PET-OMAD-S (machine-learned potential) gives V_In⁰ (site 3 of 6) in In6As5Sb in Pm, monoclinic (24-atom cell, from the pure elements) a ΔE_f of 3.2 eV.
SevenNet-0 (machine-learned potential) predicts that V_Ni⁰ in Al4Ni in R-3m, rhombohedral (35-atom cell, Al-rich) has a ΔE_f of -0.1 eV.